Calculations on MoTaNbAl9 [Fmm2] with DFT-PBEsol yield a B_0 of 140 GPa. Calculations on Ag3NbSe4 [P-43m] with TASK yield an electron band mass of 1.54 m0. Calculations on La2Pd2Sn [Immm] with DFT-PBEsol yield a B_0 of 87 GPa. Calculations on As1 Bi2 Cd3 Sb3 Sn3 [Cm] with r²SCAN+SOC yield a calculated band gap of 0.00 eV. Calculations on Ta2Nb2AsBi3 [Pmm2] with DFT-HSE06 yield an average DOS within approximately ±0.2 eV of the Fermi level of 0.208 states/eV per atom. Calculations on intermetallic Mo₃RhAl₄ [Cmmm] with DFT-HSE06 yield an average DOS within approximately ±0.2 eV of the Fermi level of 0.431 states/eV per atom. Calculations on calcium mercury indium fluoride (CaHgIn₂F₁₀) [P1̄] with DFT-PBEsol yield a θ_D from elastic constants of 224.1 K. With DFT-PBEsol, we obtain for intermetallic LiYPdPb [F4̄3m] a calculated E_g (direct) of 0.839 eV.